Ge3Si4C3 (Cm)
functional: PET-MAD-S 1.6 (machine-learned potential)
transverse sound velocity vt of the polycrystalline aggregate: 4.604 km/s
Debye temperature (elastic): 626.5 K

ordered Nb3Te0.5S0.5 (Pm-3, #200)
functional: PBEsol
transverse sound velocity vt of the polycrystalline aggregate: 3.089 km/s
Debye temperature (elastic): 401.3 K

Ir2Ni10Cu3Au (Pmmm)
functional: SevenNet-l3i5 (machine-learned potential)
transverse sound velocity vt of the polycrystalline aggregate: 2.396 km/s
Debye temperature (elastic): 350.8 K

Y3Lu3Ru4Ni2 (I4/mmm, #139)
functional: PET-OMat-S (machine-learned potential)
transverse sound velocity vt of the polycrystalline aggregate: 2.160 km/s
Debye temperature (elastic): 270.2 K

Ni2Co3Ru5 (Amm2, #38)
functional: SevenNet-l3i5 (machine-learned potential)
transverse sound velocity vt of the polycrystalline aggregate: 2.767 km/s
Debye temperature (elastic): 398.7 K

AgCuIn2Te2S2 (Fmm2, #42)
functional: PET-MAD-S 1.6 (machine-learned potential)
transverse sound velocity vt of the polycrystalline aggregate: 1.728 km/s
Debye temperature (elastic): 192.6 K

Cs3Rb2CuBiSb (R3m, #160)
functional: PET-OMat-S (machine-learned potential)
transverse sound velocity vt of the polycrystalline aggregate: 1.163 km/s
Debye temperature (elastic): 108.7 K

SrCaB4C4 (I422)
functional: r2SCAN
transverse sound velocity vt of the polycrystalline aggregate: 5.544 km/s
Debye temperature (elastic): 812.9 K

Ba2YInAg2S2Se4 (C2/m, #12)
functional: PBEsol
transverse sound velocity vt of the polycrystalline aggregate: 2.047 km/s
Debye temperature (elastic): 233.8 K

Ba5BiSbO2 (Cm, #8)
functional: MACE-MPA-0 (machine-learned potential)
transverse sound velocity vt of the polycrystalline aggregate: 1.620 km/s
Debye temperature (elastic): 163.1 K

Ta3NbW4 (I4mm)
functional: PET-OMat-S (machine-learned potential)
transverse sound velocity vt of the polycrystalline aggregate: 2.104 km/s
Debye temperature (elastic): 273.5 K

Fe5Co3Pt2 (P4/mmm, #123)
functional: r2SCAN
transverse sound velocity vt of the polycrystalline aggregate: 2.984 km/s
Debye temperature (elastic): 427.7 K

Sr4Li3AgTe4F4 (I-42m)
functional: PET-MAD-S 1.6 (machine-learned potential)
transverse sound velocity vt of the polycrystalline aggregate: 2.242 km/s
Debye temperature (elastic): 263.8 K

Zr2Ti3Al3 (F222)
functional: MACE-MPA-0 (machine-learned potential)
transverse sound velocity vt of the polycrystalline aggregate: 3.159 km/s
Debye temperature (elastic): 400.7 K

Ta3SiGe5 (C2, #5)
functional: PET-OMat-S (machine-learned potential)
transverse sound velocity vt of the polycrystalline aggregate: 3.001 km/s
Debye temperature (elastic): 392.0 K

Li3PTe4 (Pmn21, #31)
functional: r2SCAN
transverse sound velocity vt of the polycrystalline aggregate: 1.415 km/s
Debye temperature (elastic): 152.2 K